Simulation summary

| Formula | System | Theory | Remark | Reaction energy (each species adsorbed separately) [eV] |
|---|---|---|---|---|
| elementary step CH₃CH₂OH* → CH₃CH₂O* + H* on EtCp-covered Ru(0001) (1.9 EtCp nm⁻²) | slab cell with a surface area of 1.59 nm² | r²SCAN+rVV10//rev-vdW-DF2 | not checked against measurements | -0.79 |